Simulation summary

[r2SCAN] Cs3(B12H12)Br (R-3m): enthalpy of formation = -0.5 eV/atom
[r²SCAN+rVV10] Cs2NiI6 (P63mc): calculated density = 5.17 g cm⁻³, signed distance to the hull of all other phases (positive above) = 73 meV per atom, cohesive energy (E_coh) = 2.55 eV/atom